NaY6CoI12 (R-3, rhombohedral) / r²SCAN+U+rVV10 / density 4.89 g/cm³ / energy above competing phases 8 meV/atom
NpCoP (P-6m2, hexagonal) / DFT-r2SCAN / formation energy -0.91 eV/atom